Calculated properties

r2SCAN+rVV10 predicts that a (10-6)-oriented ZnCd6Sb2Te4 surface [C2/c, No. 15] has an ionization energy of 5.05 eV.
r²SCAN predicts that Ga2V2Ti4Ge4C3 [C2/c, No. 15] has a density of 6.04 g/cm³, an energy above competing phases of 53 meV/atom, a cohesive energy of 5.40 eV/atom and a states at Fermi level of 0.30 per eV per atom.
r2SCAN+rVV10 gives Zr3Ga3CsTe3 [Immm, No. 71] a net moment of 0.00 μB/atom.
r2SCAN+D4 gives the (210) surface of GeSe [Pnnm] a surface energy of 0.29 J/m2.
r2SCANh gives W8Sb16O47S [P1] a volume of 14.5 Å³/atom.
r2SCAN+rVV10 gives a neutral In vacancy in CdInAsTe [R3m] a change of the net moment by a vacancy of 0.00 μB.
r²SCAN gives Mo2TiInO6 [Amm2, No. 38] a net moment of 0.00 μB/atom.
r²SCAN gives Co2IrPd5Pt2 [P4/mmm] a largest atomic moment of 2.28 μB, a magnetisation of 0.63 T, a size of the spin polarisation at Fermi level of 62 % and a lead of parallel spins over the best other order of 13 meV per magnetic atom.
r²SCAN gives a (0001)-oriented KTiO4H3 surface [R-3, No. 148] a surface energy of 0.27 J/m2.
r2SCAN+rVV10 gives Y2KAsTe2 [P-3m1, No. 164] a bulk modulus of 44 GPa.
r²SCAN gives Fe3Co14Ni6B6 [R-3m] a calculated band gap of 0.00 eV.
HSE06+D3 gives Cu3YSe3 [Pnma, No. 62] a volume of 18.6 Å³/atom.
r2SCAN+rVV10 gives rubidium tribromide [Pnma, No. 62] a volume of 34.0 Å³/atom.
r²SCAN predicts that a neutral oxygen vacancy defect in Nb3BiNa11KO16 [Cm, No. 8] has a change of the net moment by a vacancy of 0.00 μB.
r²SCAN predicts that YLi2Ge2 [I4/mmm, No. 139] has a density of 4.42 g/cm³, an energy above competing phases of -4 meV/atom, a cohesive energy of 3.66 eV/atom and a states at Fermi level of 0.21 per eV per atom.
r2SCAN+U gives RbNi2AlO6 [R-3] an energy of formation of -1.67 eV/atom.
r2SCAN+rVV10 gives the (401) surface of Ta2PtSe7 [C2/m] a surface energy of 0.24 J/m2.
r²SCAN gives Ni2RhP2 [Cmcm] a density of 7.06 g/cm³, a cohesive energy of 4.77 eV/atom and a states at Fermi level of 0.548 per eV per atom.
r²SCAN gives Ba7GdAlZrTi6O24 [R3m] a volume of 12.9 Å³/atom.
r2SCAN+rVV10 predicts that Cs2MgTiO4 [Pca21] has an energy of formation of -2.74 eV/atom.
r²SCAN gives BaZrP2 [I4/mcm] a volume of 27.4 Å³/atom.
r2SCAN+rVV10 gives ZnBi2Te2S2 [R-3m, No. 166] an energy of formation of -0.44 eV/atom.
r²SCAN gives a (10-10)-oriented ordered Ba1.5Sr0.5Ge surface [P-62m, No. 189] (remark: on (10−10), N next to Ba and Sr, H to Ba and Ge) a barrier to splitting adsorbed NH3 in r2SCAN of 0.44 eV, an energy of NH3's fragments side by side in r2SCAN of -1.57 eV and a transition-state energy for splitting NH3 in r2SCAN of -0.17 eV.
HSE06 gives Al3Fe5MnW2Ti [I-4m2, No. 119] a calculated band gap of 0.87 eV.